DFT results

- LaPd2Al3 (P6/mmm), crystal structure from r2SCAN: LAK + Boltzmann transport with a constant relaxation time (remark: the same calculation in r2SCAN missed its lab check on Hall coefficients for a constant mean free path) ordinary low-field Hall coefficient RH for B ∥ a at 295 K (negative for electrons) -0.032 ×10⁻¹⁰ m³/C, low-field ordinary RH (295 K, H ∥ c) 0.376 ×10⁻¹⁰ m³/C, direction-averaged ordinary low-field Hall coefficient RH at 295 K (negative for electrons) 0.104 ×10⁻¹⁰ m³/C
- monoclinic-phase HfO2(-111) with no adsorbates, reaction MoF6 → MoF5* + F* (dissociative adsorption), lateral cell area of 1.31 nm²: HSE06-D3(BJ)//r²SCAN+rVV10 (remark: r2SCAN+rVV10 missed its lab check on barriers; a further reaction gives a lower product; a higher saddle may lie on the way; a lower path may exist; the saddle covers only a later part of the step) reverse barrier height Eb,rev 0.03 eV
- [Ni(H2O)6]^2+ + C5H5N <=> [Ni(C5H5N)(H2O)5]^2+ + H2O (aqueous), ligand, in any protonation state: pyridine: r²SCAN-D4/SMD//B3LYP-D4 with 12 explicit outer waters (remark: the same calculation in ωB97M-V/SMD missed its lab check; the method's mean absolute error on like measurements is 1.9 log units) log10 of the association constant at 25 °C 6.8
- low-density a-InGaZnO4 (ρ = 4.75 g/cm³), O atom (bonded to 2 In and 1 Zn; 3.94 Å from the defect) at an O vacancy holding one H (charge +1; as H on metal; the missing O was bonded to 2 In and 1 Ga; nearest metals Ga at 1.7 Å, In at 2.0 Å, In at 2.4 Å, Ga at 3.3 Å and Zn at 3.8 Å): r2SCAN (remark: such values missed their lab check; a learned potential made the glass) ¹⁷O quadrupolar coupling constant C_Q 4.31 MHz, quadrupole asymmetry parameter η 0.52
- (100) HfF4 surface, reaction Hf* + 4 F* + 3 HI(g) → Hf vacancy + HfFI3(g) + 3 HF(g) at a top Hf atom (originally bonded to 6 F), A = 1.52 nm² per surface cell: ωB97M-V//r²SCAN+rVV10 (remark: r2SCAN+rVV10 missed its lab check on which materials etch) energy of the overall reaction per atom removed 4.70 eV
- orthorhombic Hf0.5Zr0.5O2(100) on amorphous SiO2, Hf atom (bonded to 6 O at 2.06 to 2.59 Å and 1 Si at 2.68 Å; 1.7 Å from the defect's centre; 1.2 Å into the orthorhombic Hf0.5Zr0.5O2 from the interface) at an O vacancy (charge -2; 0.3 Å into the orthorhombic Hf0.5Zr0.5O2 from the interface) in a stack: r²SCAN ΔSCF on HSE06 geometries (remark: atoms' shifts narrowly missed their lab check; one small model of the interface; the alloy is an ordered stand-in; the frozen core made Hf's shifts 21% too large in test molecules) EB(Hf 4f, with defect) − EB(Hf 4f, same atom without defect) -1.81 eV
- gaseous ZnCpEt, name: (cyclopentadienyl)(ethyl)zinc: ωB97M-V//ωB97X-D3(BJ) (remark: not checked against measurements) IP_vert 8.56 eV, IP_ad (cation rearranges during geometry optimization) 8.13 eV
- reaction Mo(N(CH3)2)4* → Mo(CH3NCH2)(N(CH3)2)3* + H* on Mo(110) precovered with 3.4 C2H5 per nm², lateral cell area: 1.75 nm²: harmonic transition-state theory on rev-vdW-DF2 (remark: this method missed its lab check on clean surfaces' barriers; may be too fast, as any rise to the separated fragments isn't counted) log10 of the forward rate constant in s⁻¹ at 200 °C 9.4, log10 of the forward rate constant in s⁻¹ at 300 °C 10.0, log10 of the forward rate constant in s⁻¹ at 400 °C 10.4, log10 of the reactive sticking probability at 300 °C, assuming no blocking by the layer 0.0
- the aqueous equilibrium [VO(OH)2(H2O)2] ⇌ [VO(OH)3(H2O)]⁻ + H⁺: PBE0-D3(BJ)/SMD//B3LYP-D4 with no outer waters and a literature proton hydration energy (remark: the same calculation in ωB97M-V/SMD missed its lab check; the method's mean absolute error on like measurements is 4.1 log units) acid ionization constant (pK_a) at 25 °C 7.8
- the gas-phase dissociative ionization e⁻ + BF(NH2)2 → BF(NH2) + NH2⁺ + 2 e⁻: r²SCAN-D4//ωB97X-D3(BJ) (remark: not checked against measurements) thermochemical threshold Eth(0 K) 16.33 eV
- free pair of neutral chromium and selenium atoms, lowest-lying state found, central collision (b = 0), energy in the centre-of-mass frame: scalar-relativistic ωB97M-V (remark: not checked against measurements) r_min(E = 1 eV) 1.740 Å, r_min(E = 3 eV) 1.659 Å, r_min(E = 10 eV) 1.492 Å, r_min(E = 30 eV) 1.282 Å, r_min(E = 100 eV) 1.021 Å, r_min(E = 300 eV) 0.787 Å
- MgZn2-type KPb2, crystal structure from r2SCAN: PBEsol ⟨vF⟩ 7.90 ×10⁵ m/s